With hybrid DFT (HSE06), we obtain for Se$_{S}$ (next to 1 As and 3 Bi) in Bi$_{3}$AsS$_{6}$ (space group #36) (1 out of 24) a substitution energy E$_{sub}$ of -0.20 eV.
With rev-vdW-DF2, we obtain for intermetallic Ru$_{3}$CuAl$_{2}$ (10$\bar{1}$0) (space group #164) (d$_{slab}$ = 3.6 Å) a calculated bandgap of 0.00 eV.
Calculations on ScS (space group P63/mmc) with hybrid DFT (HSE06) yield a density of states within about 0.4 eV of the Fermi energy of 0.414 states/eV per atom.
With r2SCAN+SOC, we obtain for In$_{Cd}$ in magnesium cadmium mercury telluride (MgCd$_{2}$HgTe$_{4}$) (space group #38) (1 out of 8) (remark: doubtful: it includes the strain energy of another functional's geometry) a substitution energy E$_{sub}$ of 0.96 eV.
With HSE12s, we obtain for a (110)-oriented surface of MnAl (manganese aluminum) (space group #221) (d$_{slab}$ = 6.2 Å) (remark: doubtful: it includes the strain energy of another functional's geometry) a surface energy of 0.87 J/m^2.
With GFN1-xTB (tight binding), we obtain for ordered Ge$_{1.5}$Si$_{15.5}$Ga (space group #42) (middle pair) a pair association energy (negative favors association) of -0.080 eV.
With MACE-MPA-0 (machine-learned potential), we obtain for intermetallic Hg$_{4}$Ag$_{4}$Pd (space group #139) a polycrystalline shear modulus in the Voigt-Reuss-Hill approximation of 12.23 GPa, a polycrystalline Young's modulus (Hill) of 34.62 GPa, a second-order elastic constant C$_{11}$ of 84.45 GPa, a second-order elastic constant C$_{12}$ of 60.59 GPa, a second-order elastic constant C$_{13}$ of 58.59 GPa and a second-order elastic constant C$_{33}$ of 87.38 GPa.
With DFT-LDA, we obtain for Si$_{Se}^{0}$ in a sheet of Si$_{2}$Se (calculated in a cell of 24 atoms) a CBM depth below vacuum of 4.64 eV.